Calculated properties

## Ti6AlSnC2 (Fm-3m)
DFT-PBEsol results
volume: 14 Å³ per atom

## HfZr₂PtAu₂Al₃ (Amm2)
PET-OMAD-S (machine-learned potential) results
volume: 18 Å³ per atom